{"formula": "rutile SnO2", "sg": "P42/mnm", "case": "Rh on Sn's site, net spin 1 μB at charge 0 and 0 μB at charge -1", "xc": "HSE06 + one-dimensional multiphonon theory", "remark": "other routes probably dominate; such values missed their lab check badly, and real capture can be far faster", "hole capture cross section by direct multiphonon emission at 150 K for the defect in charge state -1 [cm²]": 1.3e-19, "hole capture cross section by direct multiphonon emission at 450 K for the defect in charge state -1 [cm²]": 5.8e-19, "direct multiphonon rate coefficient for hole capture at T = 300 K into the defect with initial charge q = -1 [cm³/s]": 1.8e-12, "activation energy of the hole capture cross section near 300 K for charge state -1 [eV]": 0.05}